At the HSE06 on r2SCAN geometries level, an In atom (neighbours O at 2.05, 2.15 and 2.18 Å; nearest metal Zn at 2.98 Å; 2.11 Å from the defect) with the most spin in its sphere at an O vacancy holding one H (charge 0; as H on metal; the missing O was bonded to 2 In and 1 Zn; nearest metals In at 2.1 Å, Zn at 2.5 Å, In at 2.5 Å, Zn at 2.6 Å and Zn at 3.7 Å) in a-InGaZnO₄ at a low density of 4.75 g/cm³ (remark: not checked against measurements; a learned potential made the glass; this method's Ga and In couplings were 30 to 70% too small in two measured radicals; the isotropic part lacks core polarization; this form is never the stable one in HSE06) shows a Fermi contact term for ¹¹⁵In of 7642 MHz, a principal hyperfine parameter A_ii of ¹¹⁵In (smallest in magnitude) of 7541 MHz, an intermediate-magnitude principal value of the ¹¹⁵In hyperfine tensor of 7543 MHz and a ¹¹⁵In HFCC (largest-magnitude principal component) of 7843 MHz.